Relaxed structures from a DFT study of the reaction O-Ta(NMe2)4* + H2S → O-Ta(NMe2)3(SH)* + HNMe2 (co-reactant's ligand exchange; following O-H* + Ta(NMe2)5 → O-Ta(NMe2)4* + HNMe2; the grafted Ta is bonded to one O of the surface) on α-cristobalite SiO2(101) with 4.9 single silanols per nm²

They can include metastable forms, forms that only their symmetry keeps from distorting, and reference structures, such as a clean host or a free molecule. Many lattices were held, and may come from another functional. Learned potentials proposed many of the starting structures, and made any amorphous part.

A slab (8 C, 41 H, 4 N, 64 O, 1 S, 32 Si and 1 Ta atoms), relaxed in r2SCAN+rVV10 with the first 40 atoms held:
151
Lattice="12.8567 0 0 -2.0524 12.6918 0 0 0 27.5" pbc="T T F"
H 7.08 2.814 6
H 3.353 5.987 6
H -0.375 9.16 6
H 8.755 12.333 6
H 1.73 0.184 6.474
H 10.859 3.357 6.474
H 7.132 6.53 6.474
H 3.405 9.703 6.474
O 5.86 1.102 7.332
O 2.133 4.275 7.332
O 11.262 7.448 7.332
O 7.535 10.621 7.332
Si 6.589 2.542 7.355
Si 2.862 5.715 7.355
Si -0.866 8.888 7.355
Si 8.264 12.061 7.355
Si 2.254 0.294 7.843
O 9.266 0.518 7.774
Si 11.383 3.467 7.843
O 5.539 3.691 7.774
Si 7.656 6.64 7.843
O 1.812 6.864 7.774
Si 3.929 9.813 7.843
O 10.942 10.037 7.774
O 0 2.816 7.898
O 9.129 5.989 7.898
O 5.402 9.162 7.898
O 1.675 12.335 7.898
Si 5.232 0.017 8.345
O 2.383 1.84 8.29
Si 1.505 3.19 8.345
O 11.512 5.013 8.29
Si 10.634 6.363 8.345
O 7.785 8.186 8.29
Si 6.907 9.536 8.345
O 4.058 11.358 8.29
O 7.806 2.577 8.414
O 4.078 5.75 8.414
O 0.351 8.923 8.414
O 9.48 12.096 8.414
Si 9.107 1.724 8.847
Si 5.373 4.888 8.847
O 10.41 2.678 8.866
O 6.678 5.844 8.869
Si 1.653 8.069 8.856
O 2.957 9.021 8.866
Si 10.779 11.237 8.854
O -0.774 12.192 8.867
O 5.289 0.653 9.82
O 1.511 3.825 9.83
O 10.688 6.984 9.83
O 6.891 10.171 9.839
O 8.92 1.161 10.345
O 5.14 4.265 10.32
O 1.476 7.532 10.371
O 10.573 10.66 10.351
O 1.781 11.655 11.209
Si 4.612 0.383 11.251
O 0.097 2.173 11.302
Si 0.879 3.591 11.294
O 9.19 5.354 11.258
Si 10.025 6.743 11.274
O 5.519 8.481 11.288
Si 6.274 9.917 11.311
O 3.565 1.578 11.548
O 9.024 7.973 11.574
O -0.122 4.804 11.654
O 5.255 11.095 11.737
Si 5.669 4.438 11.837
Si 9.41 1.369 11.871
Si 1.964 7.727 11.906
Si 11.083 10.862 11.877
O 7.148 3.816 12.002
O 10.87 0.72 12.099
O 3.427 7.082 12.134
O -0.298 10.241 12.071
O 5.798 6.005 12.2
O 9.543 2.928 12.288
O 2.088 9.284 12.338
O -1.654 12.425 12.259
O 5.751 0.414 12.392
Si 12.407 1.103 12.396
O 2.075 3.596 12.386
Si 8.66 4.278 12.352
O 11.166 6.736 12.414
Si 4.988 7.391 12.368
O 7.47 9.916 12.406
Si 1.234 10.657 12.368
Si 3.361 2.677 12.718
Si 8.8 9.06 12.747
O 8.35 0.608 12.811
O 4.659 3.646 12.831
Si -0.335 5.934 12.804
Si 5.033 12.286 12.828
O 0.912 6.96 12.856
O 10.053 10.079 12.858
O 1.353 11.442 13.793
O 12.532 1.713 13.896
O 8.823 4.886 13.852
O 5.237 7.943 13.879
H 8.697 5.835 13.988
H 3.205 0.943 14.105
O 3.035 1.898 14.113
H 6.166 8.05 14.125
O 8.56 8.163 14.086
H 0.565 1.925 14.207
O -0.455 5.289 14.282
O 4.836 11.746 14.317
H 11.653 4.705 14.438
H 2.085 11.276 14.422
H 6.709 2.657 14.521
H 7.079 11.32 14.465
H 8.266 8.515 14.947
H 4.006 9.415 15.029
H 8.046 1.643 15.09
H 2.265 9.139 15.153
H 7.934 12.68 15.218
C 7.168 2.21 15.413
C 7.513 11.68 15.392
C 3.153 9.482 15.703
H 8.356 11.024 15.657
H 4.536 2.598 15.833
N 6.211 1.354 16.107
H 7.507 3.022 16.069
N 2.973 10.846 16.19
H 5.838 8.047 16.342
Ta 4.526 12.138 16.251
H 0.876 10.791 16.358
H 3.3 8.778 16.537
N 6.53 11.681 16.48
C 5.085 2.103 16.639
H 6.531 9.877 16.681
S 6.951 8.556 16.892
C 1.759 10.96 16.987
H 4.396 1.44 17.167
H 5.435 2.869 17.344
H 1.678 11.953 17.434
C 7.256 11.926 17.728
H 9.73 0.249 17.756
H 1.737 10.216 17.796
H 8.101 11.227 17.813
N 4.307 12.206 18.266
H 3.941 10.137 18.467
H 6.879 1.536 18.551
H 6.614 11.79 18.593
C 6.609 0.655 19.131
C 4.096 11.024 19.084
H 5.72 0.888 19.738
H 4.966 10.83 19.731
H 3.227 11.146 19.747
H 7.428 0.449 19.837

A slab (8 C, 41 H, 4 N, 64 O, 1 S, 32 Si and 1 Ta atoms), relaxed in r2SCAN+rVV10 with the first 40 atoms held:
151
Lattice="12.8567 0 0 -2.0524 12.6918 0 0 0 27.5" pbc="T T F"
H 7.08 2.814 6
H 3.353 5.987 6
H -0.375 9.16 6
H 8.755 12.333 6
H 1.73 0.184 6.474
H 10.859 3.357 6.474
H 7.132 6.53 6.474
H 3.405 9.703 6.474
O 5.86 1.102 7.332
O 2.133 4.275 7.332
O 11.262 7.448 7.332
O 7.535 10.621 7.332
Si 6.589 2.542 7.355
Si 2.862 5.715 7.355
Si -0.866 8.888 7.355
Si 8.264 12.061 7.355
Si 2.254 0.294 7.843
O 9.266 0.518 7.774
Si 11.383 3.467 7.843
O 5.539 3.691 7.774
Si 7.656 6.64 7.843
O 1.812 6.864 7.774
Si 3.929 9.813 7.843
O 10.942 10.037 7.774
O 0 2.816 7.898
O 9.129 5.989 7.898
O 5.402 9.162 7.898
O 1.675 12.335 7.898
Si 5.232 0.017 8.345
O 2.383 1.84 8.29
Si 1.505 3.19 8.345
O 11.512 5.013 8.29
Si 10.634 6.363 8.345
O 7.785 8.186 8.29
Si 6.907 9.536 8.345
O 4.058 11.358 8.29
O 7.806 2.577 8.414
O 4.078 5.75 8.414
O 0.351 8.923 8.414
O 9.48 12.096 8.414
Si 9.107 1.724 8.843
O 10.411 2.675 8.866
Si 5.376 4.891 8.852
O 6.681 5.844 8.867
Si 1.649 8.068 8.854
O 2.956 9.018 8.865
Si 10.778 11.237 8.854
O -0.774 12.191 8.866
O 5.291 0.651 9.823
O 1.52 3.807 9.839
O 10.713 6.979 9.824
O 6.898 10.15 9.85
O 8.907 1.16 10.338
O 5.162 4.301 10.341
O 10.559 10.661 10.346
O 1.434 7.529 10.361
Si 4.615 0.354 11.25
O 1.795 11.621 11.184
O 0.102 2.153 11.311
Si 0.891 3.569 11.305
O 9.204 5.355 11.252
Si 10.038 6.747 11.262
O 5.543 8.448 11.307
Si 6.304 9.875 11.331
O 9.052 7.992 11.524
O 3.569 1.542 11.573
O -0.105 4.782 11.67
O 5.284 11.061 11.758
Si 9.413 1.368 11.855
Si 5.684 4.463 11.864
Si 1.962 7.696 11.884
Si 11.074 10.843 11.871
O 7.163 3.84 12.035
O 3.425 7.041 12.021
O -0.302 10.22 12.027
O 10.863 0.695 12.07
O 9.551 2.923 12.278
O 5.796 6.013 12.296
O 2.083 9.254 12.335
Si 1.226 10.624 12.334
O -1.657 12.406 12.267
O 5.753 0.366 12.396
Si 12.396 1.08 12.391
O 2.077 3.544 12.411
Si 8.686 4.288 12.359
O 11.182 6.736 12.4
Si 4.956 7.393 12.396
O 7.486 9.874 12.44
Si 3.387 2.654 12.736
O 8.351 0.61 12.802
O 4.671 3.638 12.829
Si -0.334 5.923 12.806
Si 8.822 9.009 12.762
Si 5.054 12.266 12.815
O 0.934 6.923 12.858
O 10.061 10.059 12.858
O 1.315 11.425 13.759
O 12.467 1.679 13.899
O 8.897 4.892 13.854
O 4.993 8.004 13.883
H 8.731 5.836 14.005
H 3.173 0.919 14.102
O 8.685 8.085 14.075
O 3.147 1.887 14.156
H 0.441 2.066 14.196
O -0.501 5.283 14.284
O 4.873 11.763 14.334
H 2.063 11.286 14.366
H 7.211 11.354 14.39
H 6.347 2.535 14.482
H 11.483 4.925 14.484
H 5.775 8.1 14.465
H 8.039 8.233 14.819
H 7.814 1.631 14.894
H 3.901 9.418 15.077
H 9.799 0.173 15.165
H 2.146 9.23 15.178
C 6.956 2.163 15.314
C 7.599 11.791 15.303
H 8.567 11.333 15.529
C 3.042 9.532 15.736
H 7.331 3.02 15.885
H 4.373 2.394 16.119
N 6.161 1.292 16.183
N 2.914 10.909 16.216
Ta 4.499 12.093 16.239
H 0.821 10.926 16.384
N 6.666 11.535 16.43
S 6.84 8.442 16.508
H 6.565 10.466 16.454
H 5.68 7.774 16.568
H 3.154 8.835 16.578
C 5.092 2.019 16.855
C 1.707 11.09 17.01
H 5.51 2.871 17.406
H 1.657 12.099 17.421
H 4.574 1.371 17.562
H 8.357 11.451 17.692
C 7.35 11.878 17.697
H 9.478 0.27 17.804
H 1.672 10.372 17.839
N 4.425 12.09 18.263
H 3.987 10.026 18.398
H 6.801 11.463 18.537
H 7.069 1.394 18.599
C 4.206 10.879 19.041
C 6.824 0.49 19.157
H 5.096 10.62 19.634
H 3.375 11.013 19.75
H 7.685 0.236 19.793
H 5.985 0.712 19.833

A slab (8 C, 41 H, 4 N, 64 O, 1 S, 32 Si and 1 Ta atoms), relaxed in r2SCAN+rVV10 with the first 40 atoms held:
151
Lattice="12.8567 0 0 -2.0524 12.6918 0 0 0 27.5" pbc="T T F"
H 7.08 2.814 6
H 3.353 5.987 6
H -0.375 9.16 6
H 8.755 12.333 6
H 1.73 0.184 6.474
H 10.859 3.357 6.474
H 7.132 6.53 6.474
H 3.405 9.703 6.474
O 5.86 1.102 7.332
O 2.133 4.275 7.332
O 11.262 7.448 7.332
O 7.535 10.621 7.332
Si 6.589 2.542 7.355
Si 2.862 5.715 7.355
Si -0.866 8.888 7.355
Si 8.264 12.061 7.355
Si 2.254 0.294 7.843
O 9.266 0.518 7.774
Si 11.383 3.467 7.843
O 5.539 3.691 7.774
Si 7.656 6.64 7.843
O 1.812 6.864 7.774
Si 3.929 9.813 7.843
O 10.942 10.037 7.774
O 0 2.816 7.898
O 9.129 5.989 7.898
O 5.402 9.162 7.898
O 1.675 12.335 7.898
Si 5.232 0.017 8.345
O 2.383 1.84 8.29
Si 1.505 3.19 8.345
O 11.512 5.013 8.29
Si 10.634 6.363 8.345
O 7.785 8.186 8.29
Si 6.907 9.536 8.345
O 4.058 11.358 8.29
O 7.806 2.577 8.414
O 4.078 5.75 8.414
O 0.351 8.923 8.414
O 9.48 12.096 8.414
Si 9.109 1.726 8.84
O 10.41 2.68 8.866
Si 5.375 4.889 8.853
O 6.679 5.845 8.868
Si 1.646 8.067 8.85
O 2.958 9.014 8.868
Si 10.781 11.236 8.854
O -0.774 12.194 8.867
O 5.291 0.65 9.825
O 1.524 3.828 9.829
O 10.682 6.992 9.827
O 6.904 10.134 9.853
O 8.932 1.154 10.335
O 5.167 4.284 10.337
O 1.393 7.521 10.347
O 10.593 10.655 10.352
O 1.859 11.592 11.211
Si 4.648 0.341 11.266
O 0.144 2.14 11.282
Si 0.911 3.567 11.296
O 9.217 5.362 11.274
Si 10.056 6.749 11.287
Si 6.338 9.891 11.348
O 5.601 8.456 11.412
O 3.582 1.504 11.608
O 9.064 7.971 11.633
O -0.109 4.753 11.683
O 5.315 11.081 11.744
Si 9.46 1.376 11.843
Si 1.987 7.653 11.846
Si 5.697 4.435 11.86
O 3.448 6.976 11.869
Si -1.719 10.843 11.868
O 7.182 3.816 12.013
O -0.243 10.216 12.039
O 10.911 0.707 12.065
O 9.596 2.932 12.259
O 5.811 5.986 12.288
O 2.137 9.201 12.316
O -1.602 12.406 12.257
O 5.803 0.373 12.395
Si 12.45 1.078 12.377
O 2.108 3.559 12.384
Si 8.697 4.272 12.354
O 11.225 6.736 12.398
Si 4.934 7.346 12.391
O 7.547 9.958 12.425
Si 1.297 10.58 12.351
Si 3.39 2.646 12.742
O 8.399 0.634 12.799
O 4.694 3.603 12.828
Si -0.301 5.907 12.812
Si 8.853 9.074 12.796
Si 5.109 12.281 12.81
O 0.986 6.88 12.851
O 10.129 10.07 12.87
O 1.422 11.339 13.795
O 12.553 1.688 13.881
O 8.894 4.846 13.866
O 4.794 7.828 13.911
H 8.671 5.771 14.038
H 3.237 0.962 14.185
H 0.575 1.945 14.189
O 3.061 1.913 14.165
O 8.636 8.266 14.187
H 7.742 11.972 14.221
O -0.471 5.292 14.299
O 4.973 11.775 14.323
H 5.422 8.359 14.448
H 2.186 11.166 14.368
H 6.681 1.569 14.452
H 11.552 4.839 14.464
H 7.985 8.599 14.832
H 9.017 1.61 15.069
H 3.469 9.067 15.126
H 5.249 2.285 15.202
C 8.132 11.912 15.235
H 9.089 12.443 15.271
C 6.272 1.941 15.385
H 8.291 10.87 15.503
H 1.775 9.285 15.603
H 6.865 2.816 15.688
C 2.817 9.37 15.94
C 9.34 1.306 16.065
S 6.227 9.501 16.082
H 10.382 1.619 16.196
N 7.163 12.527 16.178
Ta 4.834 11.717 16.274
N 6.276 0.925 16.44
N 3.095 10.736 16.379
H 1.056 11.224 16.596
H 8.709 1.801 16.801
H 2.946 8.654 16.767
H 5.688 8.727 17.034
H 7.476 12.264 17.11
C 1.984 11.232 17.184
H 4.792 1.995 17.477
H 2.163 12.249 17.528
C 5.788 1.567 17.656
H 6.444 2.402 17.945
H 1.821 10.59 18.063
N 5.135 11.62 18.282
H 5.731 0.859 18.481
H 4.046 9.832 18.523
H 8.294 0.702 18.557
C 4.738 10.469 19.075
C 6.021 12.454 19.067
H 6.974 11.944 19.292
H 5.612 9.859 19.353
H 7.62 0.014 20.037
H 4.25 10.787 20.008

A slab (8 C, 41 H, 4 N, 64 O, 1 S, 32 Si and 1 Ta atoms), relaxed in r2SCAN+rVV10 with the first 40 atoms held:
151
Lattice="12.8567 0 0 -2.0524 12.6918 0 0 0 27.5" pbc="T T F"
H 7.08 2.814 6
H 3.353 5.987 6
H -0.375 9.16 6
H 8.755 12.333 6
H 1.73 0.184 6.474
H 10.859 3.357 6.474
H 7.132 6.53 6.474
H 3.405 9.703 6.474
O 5.86 1.102 7.332
O 2.133 4.275 7.332
O 11.262 7.448 7.332
O 7.535 10.621 7.332
Si 6.589 2.542 7.355
Si 2.862 5.715 7.355
Si -0.866 8.888 7.355
Si 8.264 12.061 7.355
Si 2.254 0.294 7.843
O 9.266 0.518 7.774
Si 11.383 3.467 7.843
O 5.539 3.691 7.774
Si 7.656 6.64 7.843
O 1.812 6.864 7.774
Si 3.929 9.813 7.843
O 10.942 10.037 7.774
O 0 2.816 7.898
O 9.129 5.989 7.898
O 5.402 9.162 7.898
O 1.675 12.335 7.898
Si 5.232 0.017 8.345
O 2.383 1.84 8.29
Si 1.505 3.19 8.345
O 11.512 5.013 8.29
Si 10.634 6.363 8.345
O 7.785 8.186 8.29
Si 6.907 9.536 8.345
O 4.058 11.358 8.29
O 7.806 2.577 8.414
O 4.078 5.75 8.414
O 0.351 8.923 8.414
O 9.48 12.096 8.414
Si 9.101 1.72 8.845
O 10.409 2.671 8.867
Si 5.379 4.888 8.852
O 6.678 5.849 8.866
Si 1.653 8.068 8.864
O 2.957 9.02 8.865
Si 10.778 11.241 8.851
O -0.773 12.192 8.869
O 5.275 0.649 9.82
O 1.541 3.821 9.829
O 10.695 7.002 9.822
O 6.883 10.175 9.834
O 8.859 1.145 10.33
O 5.204 4.269 10.335
O 1.474 7.547 10.389
O 10.56 10.683 10.354
O 9.208 5.342 11.209
Si 4.622 0.413 11.269
O 0.078 2.183 11.27
Si 0.894 3.582 11.283
Si 10.009 6.749 11.251
O 5.461 8.537 11.306
Si 6.248 9.955 11.305
O 1.795 11.679 11.28
O 3.573 1.614 11.546
O -0.113 4.805 11.602
O 9.002 7.971 11.556
O 5.258 11.158 11.712
Si 9.393 1.349 11.84
Si 5.68 4.493 11.867
Si 1.932 7.737 11.938
Si 11.061 10.884 11.879
O 10.857 0.685 11.977
O 7.163 3.907 12.139
O -0.319 10.277 12.075
O 9.563 2.919 12.21
O 5.777 6.068 12.185
O 3.398 7.116 12.191
Si 8.715 4.286 12.343
O -1.691 12.44 12.312
O 5.779 0.482 12.386
Si 12.364 1.125 12.354
O 2.059 3.589 12.403
O 11.146 6.754 12.403
Si 4.963 7.445 12.4
O 2.028 9.29 12.39
O 7.458 9.943 12.385
Si 1.208 10.683 12.42
Si 3.374 2.698 12.735
Si 8.767 9.068 12.721
O 8.372 0.622 12.846
O 4.64 3.711 12.831
Si -0.374 5.908 12.757
Si 5.033 12.315 12.844
O 0.871 6.933 12.867
O 10.035 10.076 12.85
O 12.475 1.853 13.804
O 8.964 4.965 13.811
O 5.237 7.988 13.906
O 1.269 11.454 13.853
H 3.189 0.946 14.079
O 3.155 1.913 14.137
H 9.884 4.937 14.119
O 8.459 8.296 14.126
O -0.724 5.155 14.162
H 8.789 7.391 14.205
H 6.165 8.049 14.173
H -0.362 4.266 14.279
O 4.789 11.73 14.299
H 1.979 11.313 14.544
H 12.602 1.247 14.558
H 7.537 2.72 14.764
H 6.397 10.161 14.878
H 10.273 11.208 14.976
H -0.757 11.849 15.046
H 3.881 9.458 15.068
H 7.813 11.192 15.097
H 2.147 9.152 15.239
H 5.14 2.884 15.372
H 8.532 1.459 15.511
C 7.049 10.597 15.629
C 7.698 2.145 15.685
C 3.034 9.561 15.746
S -1.868 11.997 15.795
N 6.489 1.418 16.045
N 2.822 10.964 16.113
H 7.569 9.791 16.161
Ta 4.479 12.163 16.243
C 5.365 2.305 16.273
H 4.467 1.742 16.539
H 7.98 2.852 16.479
H 0.764 10.705 16.459
H 3.214 8.935 16.633
N 6.3 11.417 16.566
C 1.651 11.101 16.97
H 5.585 3.011 17.088
H 1.465 12.149 17.214
H 8.035 12.359 17.309
C 7.16 11.797 17.675
H 1.759 10.543 17.91
H 7.546 10.909 18.197
N 4.194 12.345 18.243
H 4.009 10.249 18.428
H 6.632 12.425 18.391
H 6.541 1.712 18.536
C 6.346 0.807 19.11
C 4.102 11.141 19.053
H 5.423 0.952 19.693
H 5.005 11.02 19.672
H 3.242 11.176 19.738
H 7.162 0.685 19.841

A slab (8 C, 41 H, 4 N, 64 O, 1 S, 32 Si and 1 Ta atoms), relaxed in r2SCAN+rVV10 with the first 40 atoms held:
151
Lattice="12.8567 0 0 -2.0524 12.6918 0 0 0 27.5" pbc="T T F"
H 7.08 2.814 6
H 3.353 5.987 6
H -0.375 9.16 6
H 8.755 12.333 6
H 1.73 0.184 6.474
H 10.859 3.357 6.474
H 7.132 6.53 6.474
H 3.405 9.703 6.474
O 5.86 1.102 7.332
O 2.133 4.275 7.332
O 11.262 7.448 7.332
O 7.535 10.621 7.332
Si 6.589 2.542 7.355
Si 2.862 5.715 7.355
Si -0.866 8.888 7.355
Si 8.264 12.061 7.355
Si 2.254 0.294 7.843
O 9.266 0.518 7.774
Si 11.383 3.467 7.843
O 5.539 3.691 7.774
Si 7.656 6.64 7.843
O 1.812 6.864 7.774
Si 3.929 9.813 7.843
O 10.942 10.037 7.774
O 0 2.816 7.898
O 9.129 5.989 7.898
O 5.402 9.162 7.898
O 1.675 12.335 7.898
Si 5.232 0.017 8.345
O 2.383 1.84 8.29
Si 1.505 3.19 8.345
O 11.512 5.013 8.29
Si 10.634 6.363 8.345
O 7.785 8.186 8.29
Si 6.907 9.536 8.345
O 4.058 11.358 8.29
O 7.806 2.577 8.414
O 4.078 5.75 8.414
O 0.351 8.923 8.414
O 9.48 12.096 8.414
Si 9.105 1.721 8.855
O 10.41 2.675 8.866
Si 5.371 4.886 8.85
O 6.678 5.841 8.869
Si 1.655 8.07 8.856
O 2.957 9.023 8.864
Si 10.778 11.239 8.853
O -0.774 12.192 8.867
O 5.292 0.673 9.807
O 1.541 3.834 9.82
O 10.691 6.959 9.842
O 6.871 10.175 9.837
O 5.123 4.269 10.323
O 8.923 1.173 10.365
O 1.492 7.535 10.374
O 10.554 10.679 10.353
Si 4.614 0.405 11.237
O 0.079 2.171 11.237
O 1.783 11.676 11.19
Si 0.872 3.587 11.257
O 9.166 5.34 11.261
Si 10.014 6.722 11.283
O 5.516 8.489 11.312
Si 6.264 9.93 11.318
O 3.552 1.595 11.515
O -0.129 4.807 11.588
O 9.029 7.965 11.571
Si 5.632 4.444 11.847
O 5.242 11.102 11.755
Si 9.383 1.372 11.905
Si 1.957 7.754 11.913
Si 11.07 10.871 11.877
O 7.11 3.82 12.011
O -0.304 10.266 12.039
O 10.863 0.77 12.15
O 5.758 6.007 12.212
O 3.415 7.122 12.189
O 9.501 2.932 12.335
O 2.063 9.312 12.337
O -1.676 12.437 12.279
O 5.761 0.462 12.363
Si 12.412 1.131 12.37
O 2.032 3.589 12.386
Si 8.617 4.287 12.366
O 11.148 6.704 12.441
Si 4.986 7.412 12.407
O 7.485 9.944 12.382
Si 1.223 10.692 12.356
Si 3.326 2.669 12.702
Si 8.79 9.064 12.736
O 4.615 3.646 12.836
Si -0.332 5.911 12.76
O 0.876 6.98 12.834
O 8.348 0.583 12.851
O 10.059 10.066 12.854
Si 4.999 12.288 12.852
O -0.212 1.835 13.836
O 8.717 5.03 13.811
O 1.337 11.506 13.757
O 5.268 7.96 13.909
H 3.194 0.91 14.068
H 0.706 1.798 14.15
O 2.944 1.851 14.064
H -0.326 4.184 14.133
O 8.463 8.279 14.13
O -0.441 5.142 14.191
H 8.76 7.36 14.183
H 6.198 8.036 14.17
O 4.698 11.753 14.32
H 9.115 4.527 14.548
H 1.957 11.247 14.494
H 6.732 2.568 14.62
H 6.307 10.189 14.833
H 2.054 8.98 15.071
H 3.799 9.274 15.053
H 7.974 1.498 15.295
H 10.941 2.638 15.322
H 7.725 11.153 15.269
C 7.087 2.088 15.544
C 2.899 9.357 15.664
C 6.903 10.538 15.671
H 4.463 2.585 15.752
H 11.219 4.438 15.978
N 6.049 1.251 16.122
N 2.668 10.742 16.075
H 7.383 2.879 16.247
S 10.331 3.455 16.202
H 7.358 9.67 16.164
H 0.57 10.59 16.195
Ta 4.254 11.996 16.266
H 3.006 8.695 16.535
C 4.916 2.034 16.581
N 6.091 11.284 16.623
C 1.424 10.866 16.827
H 4.151 1.389 17.021
H 1.278 11.893 17.168
H 5.227 2.763 17.344
H 7.79 12.143 17.533
H 1.418 10.207 17.705
C 6.892 11.567 17.804
H 7.24 10.636 18.275
N 3.92 12.136 18.263
H 3.639 10.046 18.406
H 6.331 12.141 18.538
H 6.432 1.465 18.612
C 3.748 10.923 19.047
C 6.125 0.574 19.157
H 5.188 0.793 19.694
H 4.62 10.752 19.697
H 2.864 10.988 19.701
H 6.886 0.368 19.927

A slab (8 C, 41 H, 4 N, 64 O, 1 S, 32 Si and 1 Ta atoms), relaxed in r2SCAN+rVV10 with the first 40 atoms held:
151
Lattice="12.8567 0 0 -2.0524 12.6918 0 0 0 27.5" pbc="T T F"
H 7.08 2.814 6
H 3.353 5.987 6
H -0.375 9.16 6
H 8.755 12.333 6
H 1.73 0.184 6.474
H 10.859 3.357 6.474
H 7.132 6.53 6.474
H 3.405 9.703 6.474
O 5.86 1.102 7.332
O 2.133 4.275 7.332
O 11.262 7.448 7.332
O 7.535 10.621 7.332
Si 6.589 2.542 7.355
Si 2.862 5.715 7.355
Si -0.866 8.888 7.355
Si 8.264 12.061 7.355
Si 2.254 0.294 7.843
O 9.266 0.518 7.774
Si 11.383 3.467 7.843
O 5.539 3.691 7.774
Si 7.656 6.64 7.843
O 1.812 6.864 7.774
Si 3.929 9.813 7.843
O 10.942 10.037 7.774
O 0 2.816 7.898
O 9.129 5.989 7.898
O 5.402 9.162 7.898
O 1.675 12.335 7.898
Si 5.232 0.017 8.345
O 2.383 1.84 8.29
Si 1.505 3.19 8.345
O 11.512 5.013 8.29
Si 10.634 6.363 8.345
O 7.785 8.186 8.29
Si 6.907 9.536 8.345
O 4.058 11.358 8.29
O 7.806 2.577 8.414
O 4.078 5.75 8.414
O 0.351 8.923 8.414
O 9.48 12.096 8.414
Si 5.374 4.888 8.847
Si 9.106 1.719 8.854
O 10.407 2.677 8.866
O 6.679 5.843 8.867
Si 1.656 8.069 8.858
O 2.956 9.025 8.864
Si 10.779 11.239 8.851
O -0.774 12.193 8.867
O 5.282 0.679 9.803
O 1.526 3.847 9.817
O 10.679 6.959 9.842
O 6.863 10.19 9.832
O 5.139 4.267 10.319
O 10.566 10.669 10.349
O 8.939 1.137 10.354
O 1.501 7.534 10.377
Si 4.608 0.433 11.238
O 0.056 2.198 11.227
O 1.787 11.699 11.222
Si 0.852 3.613 11.255
O 9.135 5.397 11.314
Si 10.008 6.761 11.293
O 5.502 8.528 11.316
Si 6.258 9.963 11.317
O 3.548 1.625 11.511
O -0.148 4.828 11.602
O 9.041 8.023 11.566
Si 5.644 4.468 11.84
O 5.244 11.142 11.765
Si 9.402 1.376 11.887
Si 1.964 7.753 11.919
Si 11.087 10.884 11.867
O 7.112 3.831 12.038
O -0.292 10.273 12.051
O 10.875 0.77 12.175
O 9.526 2.948 12.241
O 5.778 6.036 12.178
O 3.426 7.129 12.203
O -1.647 12.457 12.23
O 5.767 0.517 12.35
O 2.075 9.315 12.333
Si 12.429 1.139 12.357
O 2.014 3.606 12.382
Si 8.628 4.285 12.378
O 11.153 6.756 12.437
Si 4.998 7.432 12.405
O 7.483 9.985 12.376
Si 1.235 10.694 12.373
Si 3.321 2.707 12.69
Si 8.793 9.115 12.732
O 4.598 3.698 12.82
Si -0.347 5.934 12.778
O 0.884 6.982 12.842
Si 4.997 12.339 12.848
O 8.356 0.624 12.857
O 10.063 10.115 12.859
O -0.153 1.814 13.828
O 1.354 11.481 13.79
O 8.777 4.918 13.867
O 5.308 7.965 13.906
H 3.256 0.974 14.104
H 0.779 1.807 14.106
O 2.958 1.898 14.064
O 8.447 8.345 14.129
H -0.437 4.239 14.211
O -0.496 5.201 14.217
H 6.243 8.041 14.15
H 8.871 7.49 14.279
O 4.67 11.84 14.324
H 9.156 4.321 14.537
H 1.99 11.221 14.502
H 5.905 2.811 14.696
H 7.338 1.786 14.795
H 6.407 10.411 14.759
H 2.239 8.937 15.08
H 3.97 9.303 15.107
H 11.192 2.237 15.221
H 7.784 11.453 15.158
H 9.43 1.452 15.399
C 6.553 2.258 15.387
C 6.999 10.804 15.582
C 3.056 9.337 15.7
S 10.069 2.517 15.912
N 5.781 1.27 16.127
H 3.982 2.361 16.094
H 7.019 2.988 16.067
H 7.506 9.963 16.072
N 2.759 10.699 16.137
H 0.671 10.436 16.242
Ta 4.249 12.056 16.274
N 6.17 11.515 16.548
H 3.172 8.66 16.559
C 4.666 1.904 16.816
C 1.507 10.756 16.879
H 1.303 11.772 17.222
H 4.113 1.176 17.413
H 5.021 2.695 17.492
H 7.896 12.299 17.47
C 6.972 11.767 17.738
H 1.531 10.094 17.756
H 7.27 10.824 18.22
N 4.005 12.171 18.283
H 3.773 10.077 18.441
H 6.437 12.376 18.463
H 6.513 1.508 18.606
C 3.899 10.957 19.076
C 6.246 0.613 19.166
H 4.807 10.804 19.68
H 5.337 0.823 19.751
H 3.05 11.006 19.773
H 7.048 0.418 19.894
